With PBEsol on HSE06 geometries, we obtain for Nb on Sn's site next to a vacancy of Sn in rutile SnO2 [P42/mnm] (charge -2, spin 1/2, about C1 symmetry, nucleus: Nb with 6 O at 1.80 to 2.17 Å, part of the defect, 5.02 Å from the atom with the most spin) (remark: transition-metal guests' couplings missed their lab check) an isotropic ⁹³Nb hyperfine coupling a of -0.41 MHz and an axial ⁹³Nb hyperfine coupling b (A∥ = a + 2b) of 0.13 MHz.
With PBEsol on HSE06 geometries, we obtain for a La–Nb defect pair (La(Hf)–Nb(Hf)) in m-hafnium dioxide (charge +1, spin 1/2, about C1 symmetry, nucleus: Nb with 7 O at 1.87 to 2.27 Å, part of the defect, 4.62 Å from the atom with the most spin) (remark: transition-metal guests' couplings missed their lab check) an isotropic ⁹³Nb hyperfine coupling a of -0.49 MHz and an axial ⁹³Nb hyperfine coupling b (A∥ = a + 2b) of 0.17 MHz.